Computed values

HSE06 on r²SCAN geometries run on a-In–Ga–Zn–O with cation ratio In:Ga:Zn = 2:2:1, O atom (bonded to 1 In, 1 Ga and 1 Zn at 1.86 to 2.15 Å), undefected host, quenched structure no. 5 (remark: such values missed their lab check; a learned potential made the glass) finished: quadrupole coupling C_Q of ¹⁷O = 6.19 MHz
r²SCAN + transition-state theory run on oxygen vacancy in amorphous indium–gallium–zinc oxide (In:Ga:Zn atomic ratio 1:4:1), site mean (remark: a learned potential made the glass; not checked against measurements) finished: log10 of the lowest-barrier hop's rate per second (charge +2, the vacancy moves, at 100 °C) = 3.6, log10 of the lowest-barrier hop's rate per second (charge +2, the vacancy moves, at 250 °C) = 6.4, log10 of the lowest-barrier hop's rate per second (charge +2, the vacancy moves, at 400 °C) = 7.9
ωB97X-D3(BJ) run on gaseous Mo(CO)(PF3)⁺, sextet, cation of: carbonyl(trifluorophosphine)molybdenum (remark: a ground state's spin is unsure) finished: Hirshfeld charge on the Mo atom = 0.51 e, Hirshfeld charge on the carbonyl ligand = 0.20 e, Hirshfeld charge on the trifluorophosphine ligand = 0.29 e, Hirshfeld spin population on the Mo atom = 4.63, Hirshfeld spin population on the carbonyl ligand = 0.20, Hirshfeld spin population on the trifluorophosphine ligand = 0.18
ωB97X-D3(BJ) run on metathesis reaction NbF5 + SiH2Cl2 → NbClF4 + SiH2ClF in the gas phase finished: Nb-F distance (reacting bond in the first reactant) = 1.87 Å, Nb-F Mayer bond order (reacting bond in the first reactant) = 0.93, Hirshfeld charge on the Nb in the first reactant = 1.16 e, Si-Cl distance (reacting bond in the second reactant) = 2.04 Å, Si-Cl Mayer bond order (reacting bond in the second reactant) = 1.18, Hirshfeld charge on the Si in the second reactant = 0.35 e
r²SCAN+rVV10 run on perovskite SrTiO3 with 1 Mg for Ti and 2 Nb for Ti in 8 formula units, lowest arrangement found, stress-free, space group P1, pseudocubic axes a ≤ b ≤ c (remark: not checked against measurements; the cell is polar, so this may be a frozen ferroelectric's response; its symmetry isn't settled; omits the quantum motion that keeps real SrTiO3 non-polar; includes local shifts around the defects) finished: ionic polarization from formal charges = 5.9 μC/cm²
DFT-HSE06 run on 2H-MoS2, Mo-site Al, μi = μi(pure element) for every species (remark: a hybrid suits this metal reservoir poorly; not checked against measurements) finished: formation energy with Fermi level in mid gap = 2.88 eV, most stable charge with Fermi level in mid gap = -1 e, formation energy with Fermi level at valence band top (charge 0) = 3.27 eV, formation energy with Fermi level at valence band top (charge -1) = 3.61 eV
transition-state theory on r²SCAN+rVV10 run on Cu2O(100) with 5.6 bridging OH/nm² (model of native copper oxide), reaction [C2H3O2]* + Ru(tmm)(CO)3 → [C2H3O2]Ru(tmm)(CO)2* + CO (Ru(tmm)(CO)3 = tricarbonyl(trimethylenemethane)ruthenium) at a full inhibitor layer of acetic acid (bound by AcOH + OH* → C2H3O2* + H2O; 5.6 per nm²), less one molecule per cell,, 1.43 nm² supercell, gas pressure 10 Pa (remark: not checked against measurements; an unconfirmed saddle; with estimated vibrations) finished: log10 of the net rate per site in s⁻¹, ignoring competing reactions (150 °C) = -17.9, log10 of the net rate per site in s⁻¹, ignoring competing reactions (250 °C) = -14.8, log10 of the net rate per site in s⁻¹, ignoring competing reactions (350 °C) = -12.6
harmonic transition-state theory on rev-vdW-DF2 run on cyclo[CCH(O)CH2CH2CCHCH2CH2]* → cyclo[CCH(O)CH2CH2CCHCH2CH]* + H* on Ru(0001) (remark: this method missed its lab check on barriers) finished: log10 of the forward rate constant in s⁻¹ (200 °C) = 10.8, log10 of the forward rate constant in s⁻¹ (300 °C) = 11.3, log10 of the forward rate constant in s⁻¹ (400 °C) = 11.6, log10 of the backward rate constant in s⁻¹ (300 °C, per site at unit coverages) = 7.4
DFT-r2SCAN run on Hf [P63/mmc], interstitial Cu finished: magnetic moment of Cu = 0.0 μB, relaxation volume = 17.9 Å³, shortest Cu-Hf distance = 2.40 Å
CCSD(T)//ωB97X-D3(BJ) run on gas-phase dissociative ionization e⁻ + 2-C4F6 → CF3CCCF2 + F⁺ + 2 e⁻, parent molecule: hexafluoro-2-butyne finished: thermochemical threshold energy at 0 K = 22.33 eV
DFT-PBEsol run on monoclinic (P21/c) ZrO2 with Ce on 3.12% of the cation sites, stress-free, one quasi-random Zr31CeO64 cell (remark: not checked against measurements) finished: mean optical permittivity = 5.37
r²SCAN+SOC + Boltzmann transport with a constant mean free path run on Sn2Au7Rb4 [R-3m], structure optimized with r2SCAN (remark: the same calculation in r2SCAN missed its lab check) finished: ordinary weak-field Hall coefficient at 295 K (negative if electron-like) (field along a) = -3.76 ×10⁻¹⁰ m³/C, ordinary weak-field Hall coefficient at 295 K (negative if electron-like) (field along c) = -33.5 ×10⁻¹⁰ m³/C, ordinary weak-field Hall coefficient at 295 K (negative if electron-like) (averaged over directions) = -13.7 ×10⁻¹⁰ m³/C